H-terminated Si(100)-(2×1) (one H per dimer atom) vs. a-SiO$_2$ (4.1 OH/nm²), initial uptake of MoCl5 after the inhibitor butylphosphonic acid (100 Pa; a full layer wherever it stays), precursor at 10 Pa
functional: transition-state theory on optB88-vdW//r²SCAN+rVV10 (no better than guessing on published processes)
remark: r2SCAN+rVV10 missed its lab check on sticking probabilities; first steps on ideal surfaces, not a film's selectivity; one patch of a glass that a learned potential made; the slab has a lower form; this approach missed its lab check on selectivity; uptake on SiO2 is rough
log10 uptake selectivity (rate on H-terminated Si over rate on SiO$_2$) at 250 °C: -19.1
log10 uptake selectivity (rate on H-terminated Si over rate on SiO$_2$) at 400 °C: -14.8
log10 uptake selectivity (rate on H-terminated Si over rate on SiO$_2$) at 550 °C: -12.0